Computed values

PBEsol gives anatase TiO2 with 1 Y for Ti and 1 Sb for Ti in 16 formula units (lowest arrangement found, stress-free, space group C2, the ideal anatase cell's axes a ≤ b, single domain at 0 K and fixed strain) (remark: the same calculation in r2SCAN+rVV10 missed its lab check; the cell is polar, so this may be a frozen ferroelectric's response) a mean static permittivity of 47.7, a static permittivity along a of 58.5, a static permittivity along b of 58.5 and a static permittivity along c of 26.3. r2SCAN gives an O atom (bonded to 2 In and 1 Zn; 3.66 Å from the defect) at an O vacancy with two H 4.1 and 4.2 Å away (charge 0; as two H on metals; the missing O was bonded to 4 In; the metals nearest to the vacant site are In at 2.3 Å, In at 2.6 Å, In at 2.6 Å, In at 2.8 Å and Zn at 3.0 Å) in amorphous indium zinc oxide with an atomic In:Zn ratio of 1:2 (remark: such values missed their lab check; a learned potential made the glass) a quadrupole coupling C_Q of ¹⁷O of 3.58 MHz and a field-gradient asymmetry η of 0.11. harmonic transition-state theory on optB88-vdW//rev-vdW-DF2 gives the reaction Ti(CH3)2Cp2* → Ti(CH3)2(Cp)* + (Cp)* on Si-terminated C49-TiSi2(021) (axes a < c < b) (remark: the same calculation in rev-vdW-DF2 missed its lab check on barriers; the path may rise further; the barrier may be far too high, as the path may not begin at the reactant's lowest pose; only an estimate, as no saddle converged) a log10 of the forward rate constant in s⁻¹ (200 °C) of -0.3, a log10 of the forward rate constant in s⁻¹ (300 °C) of 2.2, a log10 of the forward rate constant in s⁻¹ (400 °C) of 4.0, a log10 of the backward rate constant in s⁻¹ (300 °C, per site at unit coverages) of 1.6 and a log10 of the reaction probability per collision from the gas (300 °C) of -5.1. HSE06 gives Pt on Zn's site in MgZn3Se4 (P-43m) (an ordered alloy) (remark: spin-orbit coupling matters here, and is left out; less sure for a partly filled d or f shell; a charge may not be stable; the host's gap may be too narrow) a transition level above valence band (-1/-2) of 2.46 eV and a transition level below conduction band (-1/-2) of 0.18 eV. HSE06-D3(BJ)//r2SCAN+rVV10 gives the reaction O-H* + Ga(NMe2)3 → O-Ga(NMe2)2* + HNMe2 (first ligand exchange) on hydroxylated bixbyite In2O3(111), with 3.4 bridging OH per nm² (1.78 nm² cell) (remark: not checked against measurements; includes a rearrangement after desorption; the path is probably at a poor site) a desorption energy of the gaseous product of -0.18 eV. r2SCAN+rVV10 predicts that the band of the bend of CH bonded to two C and Ir (mixed with the C-C stretch of CH bonded to two C and Ir; the 2nd highest in wavenumber of 6 such; one mode per cell) at the reacting site after the step RuCp2 → Ru(C5H5)* + C5H5* on Ir(111) covered by a quarter monolayer of fcc-hollow O in a (2×2) structure (1.0 nm² supercell) (remark: such values missed their lab check in r2SCAN+rVV10; the product may have lower forms) has a harmonic wavenumber of 1333 cm-1. PBE0-D3(BJ)//ωB97X-D3(BJ) gives BBr₃ + SiH(CH₃)₃ → BHBr₂ + SiBr(CH₃)₃ (gas-phase ligand exchange) (remark: not checked against measurements) a reaction enthalpy at 298 K of -47.6 kJ/mol. RPBE on r2SCAN geometries predicts that Ca diffusion via vacancies in V₂AlC (P6₃/mmc) (on the Al sublattice, in a pair with one Al vacancy) (remark: not checked against measurements) has a solute-vacancy binding energy (positive if they attract) of 0.11 eV.